{"compound": "Li2MnCrSe4", "space_group": "P2/m", "method": "r2SCAN", "E_f [eV per atom]": -1.05}